Simulation summary

Crystal	Space group	Case	Functional	Minimum In–N interatomic distance in charge state 0 [Å]	In off-site displacement, q = 0 [Å]
ScAl7N8	Cm	In on Sc's site, an ordered alloy	r2SCAN	2.08	0.05